r2SCAN gives KCN5O2 (space group Cc, No. 9) (-1% biaxial strain parallel to (001)) (remark: doubtful) a conduction-band effective mass of 5.31 m_e.
SCAN gives Ti7Mn2 (space group C2/m, No. 12) (+1.6% biaxial strain parallel to (001)) an electronic density of states near the Fermi level (within about 0.2 eV) of 0.927 states/eV per atom.
GW (G0W0 from PBE) gives tetragonal BaTiO3 (uniaxial strain ε = +2.4% along [110]) a theoretical direct band gap of 3.379 eV. Experiment gives unstrained BaTiO3 (tetragonal, P4mm) a smallest direct gap of 3.13 eV (single crystal, 298 K, from k^2 extrapolation, optical absorption edge).
MACE-MPA-0 (machine-learned potential) predicts that Ni2Ag6In (space group Immm, No. 71) has a G_VRH of 29.33 GPa, an E_Hill of 79.46 GPa, a ν_H of 0.355, a longitudinal wave speed c_L in a polycrystal of 3.667 km s⁻¹, a polycrystalline shear wave velocity of 1.740 km s⁻¹ and a Θ_D (elastic) of 227.8 K.
PET-OMat-S (machine-learned potential) gives Ti3C (space group Pnma) an enthalpy of formation of -0.39 eV per atom.
PBEsol gives Fe2Au6Li (space group C2/m, No. 12) a magnetic moment per atom of 0.71 μ_B/atom.
PBEsol gives Na6PO5Br (space group F-43m, No. 216) a conduction-band effective mass of 0.42 m_e.
r2SCAN predicts that CSi4 (space group Imm2, No. 44) (+4.5% (001) biaxial strain, out-of-plane dimension fixed) has a theoretical band-gap energy of 0.00 eV. Measurements on Si0.8C0.2 (alloy, amorphous) find a band gap of 2.0 eV (film, plasma-deposited from SiH4 and C2H4).
HSE06 predicts that BaAl2Mn2O8 (space group P-3) has a theoretical band-gap energy of 2.45 eV.
r2SCAN predicts that Ba3ZrTiRuO9 (space group Amm2, No. 38) has a V/N of 13.5 Å³ per atom.
optPBE-vdW gives TiAu4 (space group I4/m) (-2% biaxial strain in the (001) plane) (remark: doubtful: the average over energy may be far from the value at the Fermi level itself, and can even change the other way) an electronic density of states near the Fermi level (within about 0.2 eV) of 0.716 states/eV per atom.
rSCAN gives TlVBr6 (space group F-43m, No. 216) a V/N of 33.2 Å³ per atom.